With r²SCAN+rVV10, we obtain for CaAg (010) deposited on Zr5Al3C (10-11) a work of separation W_sep of 1.87 J/m², a minimum interfacial distance of 2.50 Å and a contact potential of -0.696 eV.

Calculations on Pt (100) deposited on Cu (100) with r²SCAN+rVV10 yield a work of separation W_sep of 4.10 J/m², a minimum interfacial distance of 2.43 Å and a contact potential of 1.21 eV.

Calculations on W (110) on an α-cristobalite-type SiO2 (001) substrate with r²SCAN+rVV10 yield an interface distance d_int of 1.58 Å.

With r²SCAN+rVV10, we obtain for Ge4As2Te7 (0001) deposited on rhombohedral Al2O3 (0001) a work of separation W_sep of 0.470 J/m², a minimum interfacial distance of 2.92 Å and an interfacial dipole energy of -0.961 eV.

Calculations on Ga2Se3 (010) deposited on SiC (110) [F-43m] with r²SCAN+rVV10 yield a work of separation W_sep of 1.33 J/m², a minimum interfacial distance of 1.98 Å and an interfacial dipole energy of -0.844 eV.

Calculations on the Cu2ZnSiTe4 (001)/cubic PbTiO3 (100) heterojunction with r²SCAN+rVV10 with HSE06 band edges yield a valence band offset ΔEv (positive if lower in PbTiO3) of 2.11 eV and a conduction band offset ΔEc (positive if lower in PbTiO3) of 0.284 eV.

With r²SCAN+rVV10, we obtain for Cu (100) deposited on CaMg2Sb2 (0001), coincidence cell 3 a minimum interfacial distance of 2.46 Å and an interfacial dipole energy of 1.33 eV.

With a dielectric-dependent hybrid+SOC, we obtain for the β-Al0.25In0.25Ga1.5O3/β-Al0.75In0.5Ga0.75O3 heterojunction, (010) orientation, at the in-plane lattice constant of β-Al0.25In0.25Ga1.5O3 a conduction band offset ΔEc (positive if lower in β-Al0.25In0.25Ga1.5O3) of 0.0111 eV, a theoretical band gap Eg of β-Al0.25In0.25Ga1.5O3 of 4.94 eV and a theoretical band gap Eg of β-Al0.75In0.5Ga0.75O3 of 4.96 eV.

With r²SCAN+rVV10, we obtain for Al (100) deposited on NbIr (110), coincidence cell 2 a work of separation W_sep of 4.95 J/m², a minimum interfacial distance of 2.61 Å and a contact potential of -0.426 eV.

Calculations on NaI (110) deposited on La2TiO5 (001) with r²SCAN+rVV10 yield a work of separation W_sep of 0.538 J/m², a minimum interfacial distance of 2.33 Å and an interfacial dipole energy of 0.556 eV.

Calculations on the Tl2PtCl6 (111)/Ge (111) heterojunction with r²SCAN+rVV10 with HSE06 band edges yield a valence band offset ΔEv (positive if lower in Ge) of -1.60 eV and a conduction band offset ΔEc (positive if lower in Ge) of 0.291 eV.

With HSE06, we obtain for InGeSe in R-3m a Nv*K* (electrons, HSE06) of 0.9, a me* (HSE06, lightest direction) of 0.08 m_e, a HSE06 conduction-band effective mass in the heavy-mass direction of 0.08 m_e, a minimum vertical separation between the two lowest conduction bands near the CBM (HSE06) of 0.87 eV, an assured HSE06 conduction-band complexity factor of 0.9 and an assured DOS mass md* for electrons from HSE06 of 0.08 m_e.

Calculations on the ZnCdSe (43.75% Zn)/Zn0.4375Cd0.3125Mg0.25S0.125Se0.875 heterojunction, (001) orientation, at the in-plane lattice constant of InP with HSE06+SOC yield a conduction band offset ΔEc (positive if lower in Zn0.4375Cd0.5625Se) of 0.317 eV, a valence band offset ΔEv (positive if lower in Zn0.4375Cd0.3125Mg0.25S0.125Se0.875) of 0.225 eV, a theoretical band gap Eg of Zn0.4375Cd0.5625Se of 1.68 eV and a theoretical band gap Eg of Zn0.4375Cd0.3125Mg0.25S0.125Se0.875 of 2.23 eV.

With r²SCAN+rVV10, we obtain for NbGa3 (001) deposited on TiO2 (112) [I41/amd] (remark: this method failed a lab check: work of separation) a work of separation W_sep of 1.43 J/m².

Calculations on Fd-3m Si(100) on Fm-3m CaO(100) with r²SCAN+rVV10 with HSE06 band edges yield a valence band offset ΔEv (positive if lower in CaO) of 2.55 eV and a conduction band offset ΔEc (positive if lower in CaO) of -1.64 eV.

Calculations on the t-ZrO2 (001)/monoclinic HfZrO4 (001) [ferroelectric hafnia (100)] heterojunction with r²SCAN+rVV10 with HSE06 band edges yield a valence band offset ΔEv (positive if lower in HfZrO4) of -0.301 eV and a conduction band offset ΔEc (positive if lower in HfZrO4) of -0.329 eV.

Calculations on FeGe on a Ge (100) substrate with r²SCAN with HSE06 band edges yield a Schottky barrier to the conduction band of 0.582 eV and a Schottky barrier to the valence band of 0.0710 eV.

Calculations on the Tm (0001)/InP (110) contact with r²SCAN+rVV10 with HSE06 band edges (remark: this method failed a lab check: a barrier's change between two metals on one substrate; 4f levels left out) yield a Schottky barrier to the conduction band of 0.188 eV and a Schottky barrier to the valence band of 1.19 eV.

With r²SCAN+rVV10 with HSE06 band edges, we obtain for the MgI2 (0001)/MgCl2 (0001) heterojunction a valence band offset ΔEv (positive if lower in MgCl2) of 2.26 eV and a conduction band offset ΔEc (positive if lower in MgCl2) of -0.603 eV.

With r²SCAN+rVV10, we obtain for MgMoN2 (10-12) deposited on BaSnO3 (100) a work of separation W_sep of 1.85 J/m², a minimum interfacial distance of 2.09 Å and an interfacial dipole energy of 0.716 eV.

With r²SCAN+rVV10 with HSE06 band edges, we obtain for Sb (0001) on a CaF2 (110) substrate a Schottky barrier to the conduction band of 5.29 eV.

Calculations on PdTe2 (0001) deposited on Cu (100), coincidence cell 3 with r²SCAN+rVV10 yield a work of separation W_sep of 1.76 J/m², a minimum interfacial distance of 2.46 Å and a contact potential of 0.204 eV.

With r2SCAN, we obtain for Mn4FeGa in C2/m, No. 12 a magnetization M of 0.0 μB/atom.

Calculations on the a-SiO2–Zr3Nb interface with r2SCAN (remark: a learned potential made the glass) yield a metal gate effective work function of 3.61 eV, a workfunction of the detached gate metal of 3.35 eV and a W_sep (unrelaxed) of 3.11 J/m².